Computed values

## rhombohedral Y₄Fe₃B₆ (R-3m)
GGA-PBE results
formation energy: -0.40 eV per atom

## 3R-YCuO₂, uniaxial [0001] strain of -0.5%
GGA-PBEsol results
remark: without LO-TO splitting
highest zone-center phonon frequency: 679 cm⁻¹

## orthorhombic Sr₄Er₂Co₆O₁₃ (Fmmm)
PBE+U results
lattice constant a: 7.661 Å
lattice constant b: 8.045 Å
lattice constant c: 22.29 Å

## monoclinic Co₆PdNi (Pm)
EAM (force field) results
volume: 11.7 Å³ per atom

## tetragonal Cu₂HgCl₄ (I-42m)
PBEsol0 results
calculated band gap: 1.57 eV

## orthorhombic ordered Ge₀.₈₇₅Si₀.₁₂₅ (Pmm2), (100) biaxial strain, ε = +1.5%
PET-MAD-S 1.6 (machine-learned potential) results
lowest optical phonon at the zone centre (negative if imaginary): 74.55 cm⁻¹

## tetragonal RuPt₂Ni (P4/mmm), uniaxial [110] strain of -3.6%
GGA-PBE results
density of states within about 0.2 eV of the Fermi level: 1.567 states/eV per atom
energy relative to the unstrained cell: 24.02 meV/atom
uniaxial stress, positive in tension: -16.07 GPa

## ScIn2Al2N5 (R3m)
GGA-PBEsol results
volume: 13.2 Å³ per atom

## cubic ordered Na₀.₇₅Li₀.₂₅I (P-43m)
vdW-DF results
bulk modulus: 12 GPa

## tetragonal ordered BaZr₀.₅Ti₀.₅O₃ (P4/mmm)
revTPSS results
volume: 13.9 Å³ per atom

## Sr2MgReS6 (Fm-3m), started as Fm-3m
MACE-MPA-0 (machine-learned potential) results
volume: 22.4 Å³ per atom

## PdMnSbBi (P3m1)
GGA-PBE results
remark: doubtful: it includes the strain energy of another functional's geometry
formation energy: -0.08 eV per atom

## tetragonal SnIn (P4/mmm)
GGA-PBEsol results
remark: doubtful: the k-mesh, or the interpolation on it, may be too coarse
density of states within about 0.4 eV of the Fermi level: 0.503 states/eV per atom
energy relative to the C2/m order: 5.371 meV/atom

## NbRu2Al (P4/mmm), +2.4% uniaxial strain along [100], other dimensions held
MACE-MPA-0 (machine-learned potential) results
energy relative to the unstrained cell: 10.63 meV/atom
uniaxial stress, positive in tension: 9.139 GPa

## orthorhombic ScGeSbTe₄ (Cccm)
SevenNet-0 (machine-learned potential) results
shear modulus (Hill average): 20.14 GPa
Young's modulus (Hill average): 51.83 GPa
highest zone-centre vibration of the computed cell: 161.2 cm⁻¹
energy relative to the I-4m2 order: -15.30 meV/atom
Poisson's ratio (Hill average): 0.287
longitudinal speed of sound in a polycrystal: 3.425 km/s

## monoclinic ordered NaSbTe₀.₅Se₁.₅ (Pm), (001) biaxial strain, ε = -1%
GGA-PBEsol results
lowest optical phonon at the zone centre (negative if imaginary): 43.53 cm⁻¹